Computed values

Within a mean-field microkinetic model on rev-vdW-DF2 (worse than guessing on published processes), thermal ALD of ScSi on Sc/Si-terminated ScSi(010) (axes c < a < b) from Sc(Me-amd)3, then SiH2Cl2 (doses: 10 Pa for 2 s then 100 Pa for 10 s, with 5 s purges, Me-amd: N,N'-dimethylacetamidinate) (remark: this model missed its lab check; the model has no silicide that is richer in Si; the model has no sink for the precursor's carbon, so any that stays limits growth; no growth of ScSi, with solid C favoured; that may be false, as this functional puts deposition too far uphill) is found to have a net Sc gain per ALD cycle at a substrate temperature of 200 °C of 0.00 atoms/nm².